DFT results

Within r2SCAN meta-GGA, orthorhombic Sr2AlInBi4 (Pmma) (SL with (m, n) = (2, 2)) is found to have a mean Al–neighbor distance (12 nearest neighbors) of 3.456 Å.